When an O atom (bonded to 2 In, 1 Ga and 1 Zn; 2.75 Å from the defect) at an O vacancy holding two H (charge 0; as two H on metals; the missing O was bonded to 2 Ga and 1 Zn; nearest metals Ga at 1.9 Å, Zn at 2.1 Å, Ga at 2.5 Å, Ga at 3.1 Å and Zn at 3.4 Å) in amorphous form of InGaZnO4 is calculated with LAK on r2SCAN geometries (remark: such values missed their lab check; a learned potential made the glass), the ¹⁷O QCC (C_Q) is -2.50 MHz.